DFT results

Cs2CdSnTe4 (space group I-42m) was studied in HSE06, where its mean atomic volume equals 41.0 Å³ per atom.
Within LDA, CaAl4 (space group Fmmm, no. 69) is found to have a density of states within about 0.4 eV of the Fermi energy of 0.362 states/eV per atom.
The (110) surface plane of Bi2Ge2O7 (space group C2/m, no. 12) (film 11.3 angstroms in thickness) was studied in EV93, where its calculated Eg (direct) equals 2.658 eV.
Within rMS-RPBEl, a 2D sheet of Ta3Te2 (space group I4/mmm, no. 139) (1 monolayer) is found to have a density of states within about 0.2 eV of the Fermi energy of 0.445 states/eV per atom.
Within r2SCAN, the (101) surface of Nb3Si2 (space group P4/mbm) (7.7 Å film) is found to have a density of states within about 0.2 eV of the Fermi energy of 0.601 states/eV per atom.
Within rev-vdW-DF2, ZnHg2Se3 (space group P1, no. 1) is found to have a harmonic mean of the directional hole effective masses of 0.694 m_e.
The (11-20) surface plane of Hf4SbAsP2 (space group P-6m2, no. 187) (film 9.3 angstroms in thickness) was studied in rev-vdW-DF2 (remark: doubtful: it includes the strain energy of another functional's geometry), where its surface formation energy equals 1.89 J m⁻².
PtGeTe (space group P213, no. 198) was studied in r2SCAN, where its mean atomic volume equals 20.8 Å³ per atom.